According to r2SCAN+rVV10 with HSE06 band edges, a tetragonal LaOCl(001)/tetragonal PrOI(001) stack, lattice match 2 (remark: 4f levels left out) has a VBM of the film relative to the substrate of -1.15 eV and a CBM of the film relative to the substrate of 0.133 eV.
At the r2SCAN level, FeSb2 (iron diantimonide) (Pnnm, #58) shows a formation energy from the elements of 0.07 eV/atom. Experimentally, FeSb2 (Pnnm) has a formation enthalpy of -15.1 kJ/mol (298 K).
At the r2SCAN+rVV10 level, Cmcm TlI(001) on Fm-3m NaI(110) shows a separation work of 0.462 J/m2, a minimum interfacial distance of 3.06 Å and an interface dipole Δ of 0.255 eV.
At the r2SCAN with HSE06 band edges level, the Si(111)/Pb interface shows an n-type SBH of 0.822 eV and a p-type SBH of 0.297 eV. Experiment gives Pb on Si a Schottky barrier for electrons of 0.7 eV (single crystal, film, (111) face, epitaxial, (7x7) interface, capacitance-voltage) and a Schottky barrier for holes of 0.55 eV (300 K, p-type).
According to r2SCAN+rVV10 with HSE06 band edges, a cubic KBr(100)/tetragonal CaO2(001) stack has a VBM of the film relative to the substrate of -0.312 eV and a CBM of the film relative to the substrate of 0.0942 eV.
At the r2SCAN+rVV10 with HSE06 band edges level, a hexagonal Cr2AlC(0001) contact to hexagonal Si3N4(0001) (remark: this method failed a lab check: a barrier's change between two metals on one substrate) shows an n-type SBH of 3.94 eV and a p-type SBH of 1.85 eV.
At the HSE06 with r2SCAN's spin-orbit shift level, monolayer MoTeS stacked on monolayer MoSe2 shows a calculated bandgap of the bottom layer of 1.79 eV and a calculated bandgap of the top layer of 1.49 eV.
According to r2SCAN+rVV10, trigonal MgCl2(0001) on a hexagonal MoTe2(0001) substrate has a separation work of 0.254 J/m2, a minimum interfacial distance of 3.95 Å and an interface dipole Δ of -0.119 eV.
At the r2SCAN+rVV10 level, tetragonal CuAlSe2(110) on a tetragonal AlGaAs2(100) [zincblende (110)] substrate shows a separation work of 1.53 J/m2, a minimum interfacial distance of 2.34 Å and an interface dipole Δ of 0.0940 eV.
At the r2SCAN+rVV10 with HSE06 band edges level, Fm-3m LiF(100) on I-42d ZnCN2(100) shows a VBM of the film relative to the substrate of -3.78 eV and a CBM of the film relative to the substrate of 3.14 eV.
At the r2SCAN+rVV10 with HSE06 band edges level, I4/mcm CuAl2(211) on F-43m AlSb(100), fit 2 (remark: this method failed a lab check: a barrier's change between two metals on one substrate) shows an n-type SBH of 0.905 eV and a p-type SBH of 0.649 eV.
According to r2SCAN, t-hafnium dioxide has an optical dielectric constant calculated with r2SCAN of 4.73. In the lab, HfO2 (phase not stated) shows an electronic permittivity of 4 (from refractive index squared).
According to r2SCAN, NiCuAl3 (P3m1) has a shear modulus of 95 GPa and a Young's modulus of elasticity of 229 GPa.
According to r2SCAN+rVV10 with HSE06 band edges, a cubic CaO(100)/cubic ZnS(100) stack has a VBM of the film relative to the substrate of -1.16 eV and a CBM of the film relative to the substrate of 0.751 eV.
At the r2SCAN+rVV10 level, cubic SrF2(111) on a trigonal La2O3(0001) substrate shows a separation work of 1.24 J/m2, a minimum interfacial distance of 2.48 Å and an interface dipole Δ of 0.294 eV.
According to r2SCAN, the (110) surface of Cr5 Se8 Zn1 (F-43m, #216) has a surface energy γ of 0.74 J/m2.